Calculated properties

Q: What does r²SCAN on r²SCAN+rVV10 geometries give for a surface Ir atom (bonded to H and 9 Ir, and to C of the adsorbate; 1.2 Å below the adsorbate-free surface's top heavy atom) beside intact adsorbed CH2 on p(2×2)-O/Ir(111) (0.25 ML, fcc hollow) (θ = 0.98 nm⁻²) (remark: partly dissociated, with a bond stretched by over 18%; at best metastable, as a reacted form is lower)?
A: The Bader charge of Ir (ground state) is 0.05 e and the Bader charge of Ir (with the core hole, counting its charge) is -0.10 e.